{"compound": "InLa3O3", "space_group": "C2/m", "method": "r2SCAN meta-GGA", "lattice constant a [Å]": 14.90, "lattice constant b [Å]": 4.024, "lattice constant c [Å]": 12.62}
{"compound": "double perovskite CoFeLa2O6(11-20) surface", "space_group": "R-3", "system": "5.4 Å film", "method": "HSE12", "ionization energy [eV]": 6.34}
{"compound": "ScNi2Al2", "space_group": "P4/nmm", "system": "Lu substituting for Sc, 1 in 8", "method": "r2SCAN meta-GGA", "substitution energy [eV]": -0.18}
{"compound": "Mn2CoAl", "space_group": "F-43m", "system": "Si substituting for Co, 1 in 8", "method": "PBEsol+DMFT", "largest lasting moment of a d shell in the paramagnet [μB]": 3.276, "largest instantaneous moment of a d shell [μB]": 3.502}